Calculated properties

Within vdW-DF2, SiH(NMe2)3 adsorbed on bare TiN(111), ending in Ti (not dissociated, surface concentration 1.08E14 cm-2) (remark: at best metastable, as a reacted form is lower in r2SCAN+rVV10) is found to have a shortest bond from adsorbate N to surface Ti of 2.29 Å.